First-principles data

At the HSE12s level, TiW3N4 [Imm2] shows a density of states within about 0.2 eV of the Fermi level of 0.334 states/eV per atom.
According to r2SCANh, Br₂Cl₂Li₂Mn [Pmm2, #25] has a magnetic moment of 0.71 μB/atom.
At the HSE06 level, the (110) surface of Au3Ag7 [C2/m] (7.8 Å film) (remark: doubtful: it includes the strain energy of another functional's geometry) shows a surface energy of 0.94 J/m2.
At the optB86b-vdW level, a neutral H interstitial in Ti2Ge [P4/nmm] (24-atom cell) shows a density of states within about 0.4 eV of the Fermi level of 0.866 states/eV per atom.
According to PET-MAD-S 1.6 (machine-learned potential), the (100) surface of In4GeS3 [I4/mmm] (13.9 Å film) has a surface energy of 0.32 J/m2.
According to PET-OMat-S (machine-learned potential), the (100) ordered Ba₀.₅Sr₀.₅Au₂ surface [Immm, #71] (t_film = 9.5 Å) has a surface energy of 0.57 J/m2.
At the PBEsol level, AgCuO₆V₂ [Immm, #71] shows a formation energy of -1.67 eV/atom.
According to SCAN, a neutral Ta-on-Na antisite in NaLiTa2S4 [P-3m1] (72-atom cell, from the pure elements) (remark: doubtful: it includes the strain energy of another functional's geometry) has a formation energy of 4.93 eV.
At the r2SCAN level, the (111) surface of Ti2Co6B [Fm-3m] (16.7 Å film) (remark: doubtful) shows a magnetic moment of 0.38 μB/atom.
At the HSE06 level, Al₃Cu [R3̄m, #166] shows a density of states within about 0.2 eV of the Fermi level of 0.320 states/eV per atom.
At the HISS level, Au substituting for Rh in Rh2Pd13 [P-1] (1 in 4) (remark: doubtful) shows a net spin moment of the cell of 15.93 μB and a largest spin moment on one atom of 1.806 μB.
According to LDA, the (10-10) surface of La3NiSn [P63/mmc] (19.2 Å film) has a work function of 3.25 eV.
According to MS-PBEl, S substituting for Te in Na3TeF [Pm-3m] (1 in 8) (remark: doubtful) has a refractive index at 193 nm of 1.854 and an extinction coefficient at 193 nm of 1.655.
According to PBEsol, NiPt₆Zn₂ [Fmmm, #69] (remark: without LO-TO splitting) has a highest zone-center phonon of 237 cm-1.
According to r2SCAN, a 2D sheet of Se₂Ti [R3̄m, #166] (2L) has a density of states within about 0.2 eV of the Fermi level of 0.233 states/eV per atom.
At the HSE06 level, GaNaTe₂ [I4̄2d, #122] shows a calculated band gap of 2.31 eV.